r2SCAN run on Mn11Sb8 (0 1 1) (Pmn2_1, No. 31) (remark: perhaps lowered by a distortion) finished: surface formation energy = 0.59 J/m²
r2SCAN+rVV10 run on BiSbSe2Te (11-20) (R3m, No. 160) finished: surface formation energy = 0.51 J/m²